Simulation summary

At the DFT-r2SCAN level, SrMg4Pd2 (P42/mnm) shows an orbital-resolved DOS at EF for Sr 4d (eV⁻¹ per Sr atom) of 0.66 and an orbital-resolved DOS at EF for Pd 4d (eV⁻¹ per Pd atom) of 0.12.